Calculated properties

At the DFT-r2SCAN level, Sn2C (P3m1, No. 156) shows a ΔH_f of 0.1 eV atom⁻¹.
According to DFT-r2SCAN, CoRu34O2 (P-3m1, No. 164) has a ΔH_f of -0.1 eV atom⁻¹.